NiWSi (Cmcm, no. 63) (spin polarisation off) was studied in DFT (r2SCAN), where its formation energy equals -0.42 eV per atom.

Within DFT (LDA), GaCdY (P63mc, no. 186) is found to have a formation energy of -0.60 eV per atom.